Simulation summary

Task: estimate the ωB97M-V//ωB97X-D3(BJ) result for gaseous In(NH2)(NHtBu)2 (name: amidobis(tert-butylamido)indium).
Answer: proportion of In 5p character in the extra electron's orbital in the optimised anion structure 38 %, proportion of In 5s character in the extra electron's orbital in the optimised anion structure 25 %, proportion of N 2p character in the extra electron's orbital in the optimised anion structure 24 %, contribution from outside the free atoms' occupied shells to the extra electron's orbital in the optimised anion 6 % and root-mean-square (RMS) radius of the orbital occupied by the extra electron in the geometry-optimized anion 2.3 Å